DFT results

Within GGA-PBEsol, an atomically thin sheet of PbGeCTe is found to have a density of states N(E) averaged over approximately EF ± 0.2 eV of 0.220 states/eV per atom.

hexagonal Cr2SbP2 [P63/mmc, no. 194] was studied in rev-vdW-DF2, where its formation energy per atom equals 0.08 eV/atom.